{"compound": "Ge(100)-(2×1) with two H atoms per dimer, one at each end", "system": "surface Ge atom (bonded to 3 Ge, and to Ti of the adsorbate; 0.2 Å above the adsorbate-free surface's top heavy atom) beside the adsorbed product of the step Ge-H* + Ti(NMe2)4 → Ge-Ti(NMe2)3* + HNMe2, surface concentration Γ = 0.78 nm⁻²", "method": "HSE06 ΔSCF on r2SCAN+rVV10 geometries", "remark": "its lab check passed, but had no case like this; a 3p hole stands in for the 3d one; the product may have lower forms", "Ge 3d5/2 binding energy (referenced to the vacuum level of the adsorbate-free surface, calibrated to one measured line) [eV]": 33.35, "E_B(Ge 3d5/2) − E_B(substrate Ge 3d5/2) [eV]": -0.35}